Calculated properties

| Formula | Space group | System | Functional | Result |
|---|---|---|---|---|
| IrGe | P63/mmc | - | DFT-HSE06 | lowest optical phonon frequency at Γ (imaginary shown as negative) 81.42 1/cm |
| MgLi2SiS4 | Aem2 | - | B3LYP | calculated energy gap 1.27 eV |
| CdSc4Sb4Se | R3m | - | PET-MAD-S 1.6 (machine-learned potential) | c44 6.09 GPa; ν_H 0.421; polycrystalline longitudinal elastic wave velocity v_l 3.715 km s⁻¹; shear sound speed (polycrystalline) 1.374 km s⁻¹; Debye temperature (elastic) 142.7 K |
| HfPdMnGa | F-43m | - | DFT-HSE06 | lowest optical phonon frequency at Γ (imaginary shown as negative) 171.6 1/cm |
| RbLiPtF6 | P-31c | - | DFT-PBEsol | ΔE_f -2.15 eV/atom |
| HfCr2C2 | R-3m | on the lattice of HfW2C2 | MS-PBEl | N(E) within ~0.2 eV of E_F 0.583 states/eV per atom; spin polarisation of the electronic states near the Fermi level 36.57 %; maximum spin magnetic moment on a single atom 2.251 μB |
| ZnPbSeTe | P3m1 | on the lattice of ZnHgSeTe | PBE0 | calculated minimum direct band gap 1.552 eV |
| LiCrSe2 | R-3m | - | PET-OMat-S (machine-learned potential) | G_Hill 33.13 GPa; modulus of elasticity (Hill average) 81.36 GPa; c11 109.5 GPa; c12 29.90 GPa; c13 24.18 GPa; c33 79.67 GPa |
| C21H12OTe2 | P2/c | - | HSE06+D3(BJ) | conduction-band effective mass 2.05 mₑ |
| cubic PbHfO3 | - | - | r2SCAN+rVV10 | threshold energy for strong absorption (10 per micrometer) 3.599 eV; R(589 nm) 19.14 %; refractive index at 589 nm 2.555; optical constant k at λ = 589 nm 0.000; refractive index at 193 nm 2.576; optical constant k at λ = 193 nm 1.681 |
| Zn2InSb2 | I4/mmm | - | LDA (VWN) | N(E) within ~0.2 eV of E_F 0.328 states/eV per atom |
| GeSn6C | R3m | at 8 GPa | DFT-HSE06 | N(E) within ~0.2 eV of E_F 0.220 states/eV per atom |